Computed values

PBE run on Pb2W [P6222], (0001)-oriented surface, 12.7 Å thin film finished: work function = 4.12 eV